Mg4SnSi [P4/mmm] by r2SCAN meta-GGA => mean atoms-in-molecules (AIM) charge on Mg 1.54 e, mean atoms-in-molecules (AIM) charge on Sn -3.05 e, mean atoms-in-molecules (AIM) charge on Si -3.10 e
ScRhGa [P$\bar{6}$2m] by r2SCAN meta-GGA => reflectance at a wavelength of 450 nm 54 %, reflectance at a wavelength of 550 nm 48 %, reflectance at a wavelength of 633 nm 42 %, reflectance at a wavelength of 650 nm 44 %